First-principles data

crystal  symmetry  method  formation enthalpy [eV atom⁻¹]  experiment
TbScSe2  C2/m  r²SCAN  -1.91  -
cubic MgWO$_4$ (magnesium tungsten oxide)  #216  r2SCAN+U  -2.49  MgWO4 (P2/c): formation enthalpy -1515.1 kJ/mol (298 K)
ScVCoB6  Pbam  r²SCAN  -0.70  -
orthorhombic RhPO$_4$ (rhodium(III) phosphate)  #74  r²SCAN  -1.72  -
In2SiS  P3m1  r²SCAN  -0.19  -
orthorhombic SrCaSn$_2$O$_6$  #59  HSE  -2.23  -
D03 TaW$_3$  -  r²SCAN  -0.09  -
trigonal ZrTiNb  #156  r²SCAN  0.10  -